First-principles data

According to optB88-vdW, monoclinic MgSe (space group Cm) has a volume of 26.5 Å³/atom.